## Ba6Pt2PdAu (No. 146), Cu on the Pt site (CuPt) (site 1 of 2), 1 in every 6 substituted
WC results
N(E) within ~0.4 eV of EF: 0.554 states/eV per atom